Simulation summary

- Ag1 In1 Se1 Te1 (space group Cc, #9), V(Se) defect: r2SCAN+rVV10 with HSE06 band edges unpaired electron count at charge +2 0.00, unpaired electron count at charge 0 0.00, unpaired electron count at charge -1 1
- Cu1 Rb2 Se4 Ta1 (space group Fddd, #70), Se(i) defect: r2SCAN+rVV10 with HSE06 band edges unpaired electron count at charge +1 1, unpaired electron count at charge 0 0.00, unpaired electron count at charge -1 1, unpaired electron count at charge -2 0.00
- K1 Nb3 O8 (space group Cmcm, #63), H(i) defect: r2SCAN with HSE06 band edges (remark: further charges may be stable) unpaired electron count at charge +1 0.00, unpaired electron count at charge 0 1
- 2H-YCuO2 (space group P63/mmc, #194), Mg(Y) defect: r2SCAN with HSE06 band edges (remark: further charges may be stable) unpaired electron count at charge 0 1, unpaired electron count at charge -1 0.00